GGA-PBEsol predicts that the (110) CoPt2Cu surface (Pmmm, #47) (8.6 Å thin film) has a net magnetization of 0.66 μ_B/atom.
GW (G0W0 from PBE) gives ordered K0.5Rb0.5H (P4/mmm, #123) a theoretical electronic band gap of 5.08 eV.
r²SCAN gives a two-dimensional crystal of BiSbSeTe2 (P2/m, #10) (2-layer-thick film) an ionization potential of 5.11 eV.
PBE0 predicts that AgCuO (Cmme, #67) has a theoretical largest energy gap near the Fermi level of 2.252 eV and a theoretical electronic gap between occupied and empty levels of 2.252 eV.
DFT-LDA gives a neutral vacant Si site (VSi) (site 5 of 5) in ordered Ge0.375Si0.625 (R3m, #160) (32-atom host supercell) a theoretical electronic gap between occupied and empty levels of 0.000 eV.
GGA-PBEsol gives a neutral V vacancy in A15 V3Si (Pm-3n) (32-atom cell) (remark: doubtful) a DOS within ~0.4 eV of EF of 1.069 states/eV per atom.
r²SCAN gives a neutral vacant In site (VIn) in Hf2InC MAX phase (32-atom host supercell) a mean outward relaxation of the nearest neighbours around the defect of -0.003 Å and a largest atomic shift in the host crystal of 0.028 Å.
PET-OMat-S (machine-learned potential) predicts that Sn4S5Te3 (R3m) has a mean atomic volume of 28.3 Å³/atom.
LDA+U gives a neutral vacant vanadium site (Va_V) (9-fold site) in β-V2O5 (28-atom host supercell) a net spin magnetisation per cell of 2.996 μB and a highest spin magnetic moment among all atomic sites of 1.034 μB.
SevenNet-l3i5 (machine-learned potential) predicts that the (11-20) surface of MoP (P-6m2) (11.3 Å film) has a γ_surf of 1.70 J m⁻².
r²SCAN gives AgCrSe2 (R3m) a highest spin magnetic moment among all atomic sites of 3.157 μB. Measurements on it find an ordered moment of 2.55 μB (for Cr, powder neutron diffraction).
GGA-PBE predicts that PtSe2 (Pa-3, #205) has a DOS within ~0.4 eV of EF of 0.593 states/eV per atom.
GGA-PBE predicts that GaAlSbAs (Pm, #6) has an incompressibility of 53 GPa.
GGA-PBEsol predicts that Cs2Pb2ICl3Br2 (Fmmm, #69) has a mean nearest-neighbour (NN) distance of iodine for a coordination number of 2 of 3.128 Å.
GGA-PBE predicts that the (010) TiSi2-type TiGe2 surface (8.7 Å thin film) has a DOS within ~0.2 eV of EF of 0.552 states/eV per atom.
GGA-PBEsol predicts that ordered Si1.5Ge0.5C (Cc, #9) has a unit cell dimension a of 5.798 Å, a lattice constant b of 10.08 Å, a length of lattice vector c of 5.719 Å, a ρ of 3.794 g/cc, an average nearest-neighbor distance ⟨dNN⟩ of 1.978 Å and a conventional-cell β of 108.6 degrees.
r²SCAN+rVV10 gives a two-dimensional crystal of NiO8ICl (R3, #146) (2-layer-thick film) a CBM effective mass of 0.66 m_e.
r²SCAN predicts that the (010) CsO surface (Immm, #71) (9.5 Å thin film) has an average nearest-neighbor distance ⟨dNN⟩ of 2.205 Å, a vertical distance between the film's topmost and bottommost nuclei of 7.736 Å and a minimum distance between any two atoms of 1.509 Å.
GGA-PBE gives the (100) ordered ZnS0.6Te0.4 surface (C2, #5) (4.5 Å thin film) an ionization potential of 5.72 eV.
r²SCAN gives Sc substituting for Nb (site 1 of 2) in Ta3Nb2VC3 (P3m1) (1 in 8) a substitution energy E_sub of 0.50 eV.
MACE-MPA-0 (machine-learned potential) gives the (001) Co2GeS2Se surface (P21, #4) (11.1 Å thin film) a γ_surf of 0.70 J m⁻².
r²SCAN predicts that the (10-10) wurtzite CdO surface (9.3 Å thin film) has a theoretical direct gap Eg,dir of 0.570 eV. When CdO (Fm-3m) is measured, the smallest direct gap is 2.22 eV (polycrystal, optical, degenerate n-type, annealed at 800 C, Burstein-shifted, photocurrent spectroscopy).
r²SCAN+D3(BJ) gives a P-on-S substitution (PS) (site 2 of 3) in ZrTiS3Se (P3m1, #156) (1 in every 12 substituted) a substitution energy E_sub of 2.63 eV.
GGA-PBEsol predicts that neutral antisite Ni on the Co sublattice (NiCo) in CoNiAl (P3m1, #156) (27-atom host supercell) has a DOS within ~0.4 eV of EF of 1.004 states/eV per atom, a spin polarisation of the electronic states near the Fermi level of -27.99 % and a highest spin magnetic moment among all atomic sites of 1.044 μB.
PET-OMat-S (machine-learned potential) predicts that Mg3AlSi8 (R-3m, #166) has a mean atomic volume of 19.1 Å³/atom.
GGA-PBE gives a Ga-on-Si substitution (GaSi) (site 1 of 8) in Pt5Pd2NiSi8 (Pm, #6) (dopant: Ga, 6.25%) a DOS within ~0.4 eV of EF of 0.257 states/eV per atom.
PET-OMat-S (machine-learned potential) gives Ru substituting for Ni in LiNiGa2 (Fm-3m) (1 in 8) a substitution energy E_sub of 0.17 eV.
GGA-PBEsol gives VIr3 (I4/mmm, #139) a DOS within ~0.4 eV of EF of 0.784 states/eV per atom.
GGA-PBEsol gives the (001) surface of CdSb (Pbca) (8.5 Å film) an ionization potential of 4.57 eV.
PBE+D4 gives ordered HgTe0.5Se0.5 (P-4m2, #115) a mixing energy relative to HgTe and HgSe in the F-43m structure of 9.919 meV per atom.
rVV10 gives a sheet of orthorhombic GeS (Pnma) (3 layers) (remark: doubtful: the k-mesh, or the interpolation on it, may be too coarse) an energy of cleavage of 0.53 J m⁻².
GGA-PBEsol gives a W-on-Ta substitution (WTa) (site 1 of 2) in LiAgTa2O6 (R3, #146) (1 in every 8 substituted) a substitution energy E_sub of 3.21 eV.